First-principles data

crystal  space group  system  method  result
Ti4Ta2C5  C2/m  (110) surface, 8.8 Å film  DFT (r2SCAN)  mean distance to the nearest neighbour 2.050 Å; distance between the film's outermost nuclei 7.868 Å; shortest distance between two atoms 1.971 Å
monoclinic Ni₂Al₅(001) surface  C2/c  16.5 Å thick film  DFT (PBEsol)  mean distance to the nearest neighbour 2.390 Å; distance between the film's outermost nuclei 15.14 Å; shortest distance between two atoms 2.271 Å
TlGeF2Br  P21/m  sheet, 2 layers  rVV10  mean distance to the nearest neighbour 2.246 Å; height between the outermost atoms 12.61 Å; mean spacing of the layers 7.167 Å
TaMo2S3Se3  Cm  sheet, 2 layers  r2SCAN+D3(BJ)  mean distance to the nearest neighbour 2.460 Å; height between the outermost atoms 9.636 Å; mean spacing of the layers 6.251 Å
monoclinic CoSe₂(100) surface  C2/m  8.8 Å thick film  DFT (r2SCAN)  mean distance to the nearest neighbour 2.307 Å; distance between the film's outermost nuclei 7.518 Å; shortest distance between two atoms 2.252 Å
cubic ScRuNiZn(110) surface  F4̄3m  6.4 Å thick film  DFT (r2SCAN)  mean distance to the nearest neighbour 2.540 Å; distance between the film's outermost nuclei 4.543 Å; shortest distance between two atoms 2.437 Å
InSb  -  (110) film, about 8 Å thick, with N for the outermost Sb  DFT (PBEsol)  mean distance to the nearest neighbour 2.660 Å; height between the outermost atoms 7.090 Å; distance from a replaced site to the nearest atom of the rest of the film 2.326 Å
rhombohedral V₄Pt(101̄1) surface  R3̄m  10.5 Å thick film  DFT (r2SCAN)  mean distance to the nearest neighbour 2.409 Å; distance between the film's outermost nuclei 9.403 Å; shortest distance between two atoms 2.324 Å
monoclinic RhCo₃Ni₂Al₆(001) surface  C2/m  6.1 Å thick film  DFT (PBEsol)  mean distance to the nearest neighbour 2.439 Å; distance between the film's outermost nuclei 4.262 Å; shortest distance between two atoms 2.393 Å
hexagonal HfV₂B₆(101̄0) surface  P6/mmm  4.6 Å thick film  DFT (r2SCAN)  mean distance to the nearest neighbour 1.941 Å; distance between the film's outermost nuclei 3.081 Å; shortest distance between two atoms 1.692 Å
TiTaCN  R3m  (11-20) surface, 4.6 Å film  DFT (r2SCAN)  mean distance to the nearest neighbour 2.091 Å; distance between the film's outermost nuclei 3.198 Å; shortest distance between two atoms 2.037 Å
tetragonal La₂RhAl₄Ge₂(100) surface  I4/mmm  6.4 Å thick film  DFT (r2SCAN)  mean distance to the nearest neighbour 2.681 Å; distance between the film's outermost nuclei 4.303 Å; shortest distance between two atoms 2.407 Å
trigonal Ta₂Nb(101̄0) surface  P3̄m1  4.0 Å thick film  DFT (r2SCAN)  mean distance to the nearest neighbour 2.614 Å; distance between the film's outermost nuclei 2.366 Å; shortest distance between two atoms 2.521 Å
In₂AlGaS₃Se  -  ultrathin sheet  DFT (r2SCAN)  mean distance to the nearest neighbour 2.366 Å; height between the outermost atoms 5.040 Å; lattice constant a 7.525 Å; lattice constant b 7.539 Å; mean distance from Ga to its 4 nearest neighbours 2.442 Å; mean distance from Al to its 4 nearest neighbours 2.418 Å
orthorhombic Ba₂HgAsBi(100) surface  Cmc2₁  9.5 Å thick film  DFT (PBEsol)  mean distance to the nearest neighbour 2.933 Å; distance between the film's outermost nuclei 7.416 Å; shortest distance between two atoms 2.627 Å
rhombohedral NbMo₆(0001) surface  R3̄m  12.7 Å thick film  DFT (r2SCAN)  mean distance to the nearest neighbour 2.648 Å; distance between the film's outermost nuclei 11.44 Å; shortest distance between two atoms 2.511 Å